When S4VZr (P-6m2, hexagonal) (+1% (0001) biaxial strain) is calculated with HSE03, the highest spin moment of any atom is 1.222 Bohr magnetons. When As5Ga5InN (P3m1, trigonal) is calculated with r²SCAN (remark: doubtful: it includes the strain energy of another functional's geometry), the ΔEf is -0.25 eV/atom. We ran r2SCAN+rVV10 on Nb2Pd3Te8 (Pbam, orthorhombic) (remark: doubtful: the gap is so narrow that the bands may be inverted) and found that its direction-averaged hole mass mh (harmonic mean) is 0.553 m₀. When C2CrTi (R-3m, rhombohedral) (-2.4% uniaxial strain parallel to [0001]) is calculated with PBEsol, the softest optical mode frequency at q = 0 (negative if unstable) is 192.8 cm⁻¹.